Calculated properties

At the ωB97X-D3(BJ) level, the encounter complex of the gas-phase protolysis AlH(CH3)2 + CH3CH(CH3)OH → AlH(CH3CH(CH3)O)(CH3) + CH4 (spin-zero state) shows a H-C internuclear distance for the bond formed in going from reactants to products of 2.72 angstrom and a hydrogen-carbon bond order from Mayer analysis for the bond that the reaction forms of 0.00.

According to ωB97X-D3(BJ), the first-order saddle point on the gas-phase protolysis pathway from Ta(CH3)Cl4 + HCl to TaCl5 + CH4 (along the singlet reaction coordinate) has a forming H–C bond length of 1.59 angstrom and a MBO of the forming H–C bond of 0.20.

At the ωB97X-D3(BJ) level, the pre-reaction complex of the gas-phase protolysis Al(CH3)(OH)Cl + H2O → Al(OH)2Cl + CH4 (spin-zero state) shows a H-C internuclear distance for the bond formed in going from reactants to products of 3.79 angstrom and a hydrogen-carbon bond order from Mayer analysis for the bond that the reaction forms of 0.00.

According to ωB97X-D3(BJ), the transition state of the gas-phase protolysis Cu(P(CH3)3)Cp + N2H4 → Cu(P(CH3)3)(NH2NH) + CpH (along the singlet reaction coordinate) has a forming H–C bond length of 1.21 angstrom and a MBO of the forming H–C bond of 0.70.

At the ωB97X-D3(BJ) level, the product complex of the gas-phase protolysis InCp + PH3 → In(PH2) + CpH (spin-zero state) shows a H-C internuclear distance for the bond formed in going from reactants to products of 1.10 angstrom and a hydrogen-carbon bond order from Mayer analysis for the bond that the reaction forms of 0.92.

According to ωB97X-D3(BJ), the transition state of the gas-phase protolysis In(CH3)2Cl + HCl → In(CH3)Cl2 + CH4 (singlet path) has a forming H–C bond length of 1.56 angstrom and a MBO of the forming H–C bond of 0.29.

According to ωB97X-D3(BJ), the product complex of the gas-phase protolysis Ru(CH3)Cp(CO)2 + HCl → Ru(CH3)Cl(CO)2 + CpH (spin-zero state) has a H-C internuclear distance for the bond formed in going from reactants to products of 1.10 angstrom and a hydrogen-carbon bond order from Mayer analysis for the bond that the reaction forms of 0.94.

At the ωB97X-D3(BJ) level, the transition state of the gas-phase protolysis Rh(EtCp)(CO)2 + CH3OH → Rh(CH3O)(CO)2 + EtCpH (singlet path; EtCpH: 1-ethylcyclopentadiene) shows a forming H–C bond length of 1.27 angstrom and a MBO of the forming H–C bond of 0.61.

At the ωB97X-D3(BJ) level, the transition state of the gas-phase protolysis InH2(CH3) + H2 → InH3 + CH4 (singlet path) shows a forming H–C bond length of 1.52 angstrom and a MBO of the forming H–C bond of 0.34.

According to ωB97X-V, the product complex formed when Co(CH2CHCH2)(CO)3 is protonolyzed by (CH3)3CNH2 in the gas phase to Co((CH3)3CNH)(CO)3 and CH3CHCH2 (spin-zero state) has a H-C internuclear distance for the bond formed in going from reactants to products of 1.10 angstrom and a hydrogen-carbon bond order from Mayer analysis for the bond that the reaction forms of 0.95.